Calculated properties

GGA-PBE gives a (001) slab of monoclinic ZrO₂ in P2₁/c (t_film = 8.0 Å) an IP of 7.11 eV.

r2SCAN meta-GGA predicts that a (010) slab of YScInN₃ in Imm2 (t_film = 9.4 Å) has an IP of 3.95 eV.

GGA-PBE predicts that a (112̄0) slab of Zn₃S₂Se in P3m1 (t_film = 7.7 Å) has an IP of 5.90 eV.

GGA-PBE predicts that the (11-20) surface of KO3Cl phase II in R3m (5.7 Å film) has an IP of 6.59 eV.

optB88-vdW predicts that the (001) surface of rock-salt PbSe in Fm-3m (6.2 Å film) has an IP of 4.68 eV.

r²SCAN+D3(BJ) predicts that a (112̄0) slab of ScY₂AlO₆ in P6̄m2 (t_film = 3.5 Å) has an IP of 6.11 eV.

r²SCAN+rVV10 gives a (112̄0) slab of ordered Hg₀.₈Cd₀.₂Se₀.₂Te₀.₈ in R3m (t_film = 6.8 Å) an IP of 5.21 eV.

rev-vdW-DF2 gives a two-dimensional (2D) nanosheet of CrSBr in Pmmn (2-layer stack) an IP of 5.89 eV.

WC predicts that a two-dimensional (2D) nanosheet of Mo₃Te₄Se₂ has an IP of 5.02 eV.

PBE+D3 predicts that a (112̄0) slab of MgSiN₂ in R3m (t_film = 9.2 Å) has an IP of 4.66 eV.

HSE06@PBE predicts that a sheet of ZnWO4 in C2/c (1 layer) has an IP of 8.98 eV.

GGA-PBEsol predicts that a (112̄0) slab of ordered Cd₀.₅Hg₀.₅S in P3m1 (t_film = 8.3 Å) has an IP of 5.91 eV.

GGA-PBEsol gives a two-dimensional (2D) nanosheet of ordered SnS₁.₅Se₀.₅ an IP of 6.18 eV.

r2SCAN meta-GGA predicts that a (112̄0) slab of ordered Cd₀.₅Zn₀.₅S₀.₅Se₀.₅ in P3m1 (t_film = 4.1 Å) has an IP of 6.37 eV.

GGA-PBEsol predicts that a (100) slab of Ga₂AlAs₂Sb in Pmn2₁ (t_film = 4.1 Å) has an IP of 5.23 eV.

r2SCAN meta-GGA gives a (112̄0) slab of ordered HgSe₀.₅Te₀.₅ in P3m1 (t_film = 6.6 Å) an IP of 5.44 eV.

GGA-PBEsol predicts that a (100) slab of ordered Sn₀.₅Ge₀.₅O₂ in I4̄m2 (t_film = 5.9 Å) has an IP of 6.20 eV.

PBE+D3(BJ) gives a sheet of CdCl2 in R-3m (3 layers) an IP of 7.96 eV.

r2SCAN meta-GGA predicts that the (11-20) surface of Pb3Sn2SSe4 in R3m (8.5 Å film) has an IP of 4.57 eV.

r2SCAN meta-GGA predicts that a (112̄0) slab of Al₂CO in R3m (t_film = 9.7 Å) has an IP of 5.01 eV.

GGA-PBEsol predicts that a (001) slab of beta-TaNO (t_film = 7.7 Å) has an IP of 6.96 eV.

GGA-PBEsol predicts that a (100) slab of ordered Hf₀.₅Ti₀.₅O₂ in C2/m (t_film = 5.0 Å) has an IP of 5.98 eV.

PBE+D4 predicts that a (010) slab of ordered CsO₃Br₀.₅Cl₀.₅ in Cm (t_film = 12.8 Å) has an IP of 6.47 eV.

GGA-PBEsol gives a (010) slab of CdHgZnTe₃ in Imm2 (t_film = 4.5 Å) an IP of 5.17 eV.